Simulation summary

LC-ωPBE-D3(BJ)/SMD//B3LYP-D4 run on Si-Ge bond breaking by HF₂⁻(aq) in SiGe modeled as a SiF₃-Ge(GeH₃)₃ cluster, 3 additional explicit H₂O, etchant at 1 mol L⁻¹, associative reaction path (remark: this method missed its lab check; rough, as its top isn't a saddle; ωB97M-V's barriers for Ge and SiGe are far above those from measured etch rates) finished: effective activation Gibbs energy at 25 °C (maximum rise above the lowest preceding minimum, reactants included) = 39.3 kJ mol⁻¹, log10 of the pseudo-first-order Eyring rate constant per bond in s⁻¹ at 25 °C and 1 mol/L etchant = 5.9
ωB97M-V/C-PCM//B3LYP-D4 run on Zr–O bond cleavage by F⁻ in the zirconium silicate cluster model Zr(OSiH₃)₂(OH)-OSiH₃ in aqueous solution, 3 addl. explicit H2O, 1 M etchant, alt. path (not lowest found), ligand association at the metal first (remark: this method missed its lab check; the metal has fewer neighbors than in many solids, so may react far more easily than its film; the metal may hold too few waters; ωB97M-V's barriers on metals are below measured ones; forms with a further bridge, which can be much lower, were left out) finished: effective activation Gibbs energy at 25 °C (maximum rise above the lowest preceding minimum, reactants included) = 80.0 kJ mol⁻¹
LC-ωPBE-D3(BJ)/SMD//B3LYP-D4 run on aqueous-phase hydrolysis of the Nb-O linkage by H₃O⁺ in the NbO(OH)₂-ONbO(OH)₂ cluster representing Nb₂O₅, hydrolytic pathway, 1 M etchant, 3 added explicit waters (remark: this method missed its lab check; the metal has fewer neighbors than in many solids, so may react far more easily than its film; the metal may hold too few waters; ωB97M-V's barriers on metals are below measured ones; forms with a further bridge, which can be much lower, were left out) finished: effective activation Gibbs energy at 25 °C (maximum rise above the lowest preceding minimum, reactants included) = 27.2 kJ mol⁻¹, log10 of the pseudo-first-order Eyring rate constant per bond in s⁻¹ at 25 °C and 1 mol/L etchant = 8.0
ωB97M-V/SMD//B3LYP-D4 run on NH₃-promoted aqueous hydrolysis of the Si-Si bond of Si(SiH₃)₂F-SiH₃ (Si cluster model), 3 additional explicit H₂O, etchant at 1 mol L⁻¹, associative reaction path (remark: this method missed its lab check) finished: effective activation Gibbs energy at 25 °C (maximum rise above the lowest preceding minimum, reactants included) = 45.7 kJ mol⁻¹, log10 of the pseudo-first-order Eyring rate constant per bond in s⁻¹ at 25 °C and 1 mol/L etchant = 4.8, log_10 of the per-bond second-order Eyring rate constant (M⁻¹ s⁻¹) at 25 °C in the dilute limit = 4.8
ωB97M-V/C-PCM//B3LYP-D4 run on cleavage of the Si–N bond in the silicon nitride model cluster Si(NHSiH₃)F₂-NHSiH₃ by aqueous HF₂⁻ in the presence of NH₄⁺, microsolvated by 3 additional H2O, c(preassociated etchant) = 1 mol/L, competing associative path, not the lowest path found (remark: this method missed its lab check; ωB97M-V's Si-N barriers are far below those from measured etch rates) finished: effective activation Gibbs energy at 25 °C (maximum rise above the lowest preceding minimum, reactants included) = 38.4 kJ mol⁻¹
ωB97M-V/SMD//B3LYP-D4 run on Sn-O bond breaking by HF(aq) in SnO₂ modeled as a Sn(OH)F₂-OSn(OH)₃ cluster, with 3 extra explicit water molecules and 1 M etchant, route where the new group first attaches to the metal (remark: this method missed its lab check; the metal has fewer neighbors than in many solids, so may react far more easily than its film; the metal may hold too few waters; ωB97M-V's barriers on metals are below measured ones; forms with a further bridge, which can be much lower, were left out) finished: effective activation Gibbs energy at 25 °C (maximum rise above the lowest preceding minimum, reactants included) = 63.4 kJ mol⁻¹, log10 of the pseudo-first-order Eyring rate constant per bond in s⁻¹ at 25 °C and 1 mol/L etchant = 1.7
LC-ωPBE-D3(BJ)/SMD//B3LYP-D4 run on Si-O bond breaking by the HF/H₃O⁺ pair in the water-solvated Si(OSiH₃)₂(CH₃)-OSiH₃ cluster model of a low-dielectric-constant organosilicate, explicit solvation by 3 extra waters, 1 molar etchant in preassociated form, associative channel (remark: this method missed its lab check) finished: effective activation Gibbs energy at 25 °C (maximum rise above the lowest preceding minimum, reactants included) = 89.2 kJ mol⁻¹, log10 of the Eyring rate constant per bond (s⁻¹) at 25 °C and 1 M preassociated etchant = -2.8
PBE0-D3(BJ)/SMD//B3LYP-D4 run on wet chemical oxidation of the Ge-Si bond in SiGe (cluster model GeH₂(OH)-SiH₃) by aqueous H₂SO₅, explicit solvation +3 H2O, 1 M etchant, components pre-bound, alternative to the lowest path located, one-step oxidation (remark: this method missed its lab check; ωB97M-V's barriers for Ge and SiGe are far above those from measured etch rates) finished: effective activation Gibbs energy at 25 °C (maximum rise above the lowest preceding minimum, reactants included) = 79.8 kJ mol⁻¹
r2SCAN-D4/SMD//B3LYP-D4 run on the aqueous cleavage of the Si-C bond of Si(OH)F2-CH2SiH3 (a cluster model of SiC or SiCO) by OH⁻ with N(CH3)4⁺, 3 further explicit waters, etchant at 1 mol/L, its parts already together, associative path (remark: this method missed its lab check) finished: effective activation Gibbs energy at 25 °C (maximum rise above the lowest preceding minimum, reactants included) = 118.4 kJ mol⁻¹, log10 of the Eyring rate constant per bond (s⁻¹) at 25 °C and 1 M preassociated etchant = -7.9
LC-ωPBE-D3(BJ)/SMD//B3LYP-D4 run on rupture of the Si–N linkage of the SiF₂-NH moiety in a ring-shaped silicon nitride model cluster, SiF₂NH(SiH₂NH), by HF in water, microsolvated by 3 additional waters, etchant at 1 mol L⁻¹, second alternative to the lowest-energy path found, associative mechanism (remark: this method missed its lab check; ωB97M-V's Si-N barriers are far below those from measured etch rates) finished: effective activation Gibbs energy at 25 °C (maximum rise above the lowest preceding minimum, reactants included) = 57.7 kJ mol⁻¹
LC-ωPBE-D3(BJ)/SMD//B3LYP-D4 run on the aqueous cleavage of the Si-Si bond of SiH(OH)-Si on an edge of a ten-atom cage cut from silicon and capped with H, as on a (100) face (a cluster model of silicon) by NH2O⁻, 3 further explicit waters, etchant at 1 mol/L, associative path (remark: this method missed its lab check) finished: effective activation Gibbs energy at 25 °C (maximum rise above the lowest preceding minimum, reactants included) = 41.5 kJ mol⁻¹, log10 of the pseudo-first-order Eyring rate constant per bond in s⁻¹ at 25 °C and 1 mol/L etchant = 5.5
PBE0-D3(BJ)/SMD//B3LYP-D4 run on Si–Si bond oxidation by H₂O₂ in the presence of HF in water (SiH₂F-SiH₃ cluster model of Si), concerted oxidation pathway, 3 extra explicit waters, 1 mol L⁻¹ pre-associated etchant (remark: this method missed its lab check) finished: effective activation Gibbs energy at 25 °C (maximum rise above the lowest preceding minimum, reactants included) = 67.4 kJ mol⁻¹, log10 of the Eyring rate constant per bond (s⁻¹) at 25 °C and 1 M preassociated etchant = 1.0
LC-ωPBE-D3(BJ)/SMD//B3LYP-D4 run on aqueous-phase hydrolysis of the Ti-O linkage by H₃O⁺ in the TiF₃-OTi(OH)₃ cluster representing TiO₂, hydrolytic pathway, 1 M etchant, 3 added explicit waters (remark: this method missed its lab check; the metal has fewer neighbors than in many solids, so may react far more easily than its film; the metal may hold too few waters; ωB97M-V's barriers on metals are below measured ones; forms with a further bridge, which can be much lower, were left out) finished: effective activation Gibbs energy at 25 °C (maximum rise above the lowest preceding minimum, reactants included) = 43.4 kJ mol⁻¹, log10 of the pseudo-first-order Eyring rate constant per bond in s⁻¹ at 25 °C and 1 mol/L etchant = 5.2
PBE0-D3(BJ)/SMD//B3LYP-D4 run on the aqueous cleavage of the Al-As bond of Al(OH)2(H2O)-AsH2 (a cluster model of AlAs) by water, 3 further explicit waters, in pure water, hydrolysis (remark: this method missed its lab check; the metal has fewer neighbors than in many solids, so may react far more easily than its film; the metal may hold too few waters; ωB97M-V's barriers on metals are below measured ones) finished: effective activation Gibbs energy at 25 °C (maximum rise above the lowest preceding minimum, reactants included) = 42.0 kJ mol⁻¹, log10 of the reaction rate per bond in 1/s from the Eyring equation for pure water at 25 °C = 5.4
r2SCAN-D4/SMD//B3LYP-D4 run on Si-O bond breaking by H₃PO₄(aq) in SiO₂ modeled as a SiF₃-OSiH₃ cluster, 2 additional explicit H₂O, etchant at 1 mol L⁻¹, associative reaction path (remark: this method missed its lab check) finished: effective activation Gibbs energy at 25 °C (maximum rise above the lowest preceding minimum, reactants included) = 45.7 kJ mol⁻¹, log10 of the pseudo-first-order Eyring rate constant per bond in s⁻¹ at 25 °C and 1 mol/L etchant = 4.8
ωB97M-V/SMD//B3LYP-D4 run on OH⁻ attack on Ge(GeH₃)(SiH₃)₂–H (molecular model of SiGe) in water with rupture of the Ge–H bond, 3 extra explicit H2O, [etchant] = 1 M, direct route, no adduct (remark: this method missed its lab check; ωB97M-V's barriers for Ge and SiGe are far above those from measured etch rates) finished: effective activation Gibbs energy at 25 °C (maximum rise above the lowest preceding minimum, reactants included) = 133.9 kJ mol⁻¹, log10 of the pseudo-first-order Eyring rate constant per bond in s⁻¹ at 25 °C and 1 mol/L etchant = -10.7, log_10 of the per-bond second-order Eyring rate constant (M⁻¹ s⁻¹) at 25 °C in the dilute limit = -10.7
LC-ωPBE-D3(BJ)/SMD//B3LYP-D4 run on aqueous-phase hydrolysis of the Al-Sb linkage by H₃O⁺ in the AlCl₂(H₂O)-SbH₂ cluster representing AlSb, hydrolytic pathway, 1 M etchant, 3 added explicit waters (remark: this method missed its lab check; the metal has fewer neighbors than in many solids, so may react far more easily than its film; the metal may hold too few waters; ωB97M-V's barriers on metals are below measured ones) finished: effective activation Gibbs energy at 25 °C (maximum rise above the lowest preceding minimum, reactants included) = 36.3 kJ mol⁻¹, log10 of the pseudo-first-order Eyring rate constant per bond in s⁻¹ at 25 °C and 1 mol/L etchant = 6.4
ωB97M-V/SMD//B3LYP-D4 run on aqueous-phase silicon–oxygen bond cleavage by OH⁻ in hydrogen silsesquioxane modeled as the SiH₃–OSiH₃ cluster, 3 additional explicit H₂O, etchant at 1 mol L⁻¹, associative reaction path (remark: this method missed its lab check) finished: effective activation Gibbs energy at 25 °C (maximum rise above the lowest preceding minimum, reactants included) = 32.0 kJ mol⁻¹, log10 of the pseudo-first-order Eyring rate constant per bond in s⁻¹ at 25 °C and 1 mol/L etchant = 7.2, log_10 of the per-bond second-order Eyring rate constant (M⁻¹ s⁻¹) at 25 °C in the dilute limit = 7.2
r2SCAN-D4/SMD//B3LYP-D4 run on Ge–Ge bond scission by OH⁻ in water for the germanium model cluster Ge(GeH₃)(OH)₂–GeH₃, 6 additional explicit H₂O, etchant at 1 mol L⁻¹, associative reaction path (remark: this method missed its lab check; ωB97M-V's barriers for Ge and SiGe are far above those from measured etch rates) finished: effective activation Gibbs energy at 25 °C (maximum rise above the lowest preceding minimum, reactants included) = 60.1 kJ mol⁻¹, log10 of the pseudo-first-order Eyring rate constant per bond in s⁻¹ at 25 °C and 1 mol/L etchant = 2.3
PBE0-D3(BJ)/SMD//B3LYP-D4 run on Zr-O bond breaking by H₂PO₄⁻(aq) in ZrO₂ modeled as a Zr(OH)₃-OZr(OH)₃ cluster, 3 addl. explicit H2O, 1 M etchant, alt. path (not lowest found), ligand association at the metal first (remark: this method missed its lab check; the metal has fewer neighbors than in many solids, so may react far more easily than its film; the metal may hold too few waters; ωB97M-V's barriers on metals are below measured ones; forms with a further bridge, which can be much lower, were left out) finished: effective activation Gibbs energy at 25 °C (maximum rise above the lowest preceding minimum, reactants included) = 41.0 kJ mol⁻¹
r2SCAN-D4/SMD//B3LYP-D4 run on the aqueous cleavage of the Si-O bond of Si(OSiH3)2F-OSiH3 (a cluster model of SiO2) by acid hydrolysis with H3O⁺, 3 further explicit waters, etchant at 1 mol/L, an alternative to the lowest path found, associative path (remark: this method missed its lab check; probably too high, as the hydronium must stay beside the bond) finished: effective activation Gibbs energy at 25 °C (maximum rise above the lowest preceding minimum, reactants included) = 85.2 kJ mol⁻¹
LC-ωPBE-D3(BJ)/SMD//B3LYP-D4 run on cleavage of the Si–N bond in the silicon nitride model cluster Si(NH₂)F₂-N(SiH₃)₂ by aqueous OH⁻ in the presence of N(CH₃)₄⁺, explicit solvation by 3 extra waters, 1 molar etchant in preassociated form, associative channel (remark: this method missed its lab check; ωB97M-V's Si-N barriers are far below those from measured etch rates) finished: effective activation Gibbs energy at 25 °C (maximum rise above the lowest preceding minimum, reactants included) = 65.2 kJ mol⁻¹, log10 of the Eyring rate constant per bond (s⁻¹) at 25 °C and 1 M preassociated etchant = 1.4
ωB97M-V/SMD//B3LYP-D4 run on Ge(GeH₃)(SiH₃)₂-H + HF (Ge-H cleavage in water, SiGe cluster model), 3 extra explicit H2O, [etchant] = 1 M, direct route, no adduct (remark: this method missed its lab check; ωB97M-V's barriers for Ge and SiGe are far above those from measured etch rates) finished: effective activation Gibbs energy at 25 °C (maximum rise above the lowest preceding minimum, reactants included) = 149.5 kJ mol⁻¹, log10 of the pseudo-first-order Eyring rate constant per bond in s⁻¹ at 25 °C and 1 mol/L etchant = -13.4, log_10 of the per-bond second-order Eyring rate constant (M⁻¹ s⁻¹) at 25 °C in the dilute limit = -13.4
ωB97M-V/C-PCM//B3LYP-D4 run on aqueous-phase hydrolysis of the In-O linkage by H₃O⁺ in the In(OH)F(H₂O)-OIn(OH)₂(H₂O) cluster representing In₂O₃, hydrolytic pathway, 1 M etchant, 3 added explicit waters (remark: this method missed its lab check; the metal has fewer neighbors than in many solids, so may react far more easily than its film; the metal may hold too few waters; ωB97M-V's barriers on metals are below measured ones; forms with a further bridge, which can be much lower, were left out) finished: effective activation Gibbs energy at 25 °C (maximum rise above the lowest preceding minimum, reactants included) = 44.1 kJ mol⁻¹, log10 of the pseudo-first-order Eyring rate constant per bond in s⁻¹ at 25 °C and 1 mol/L etchant = 5.1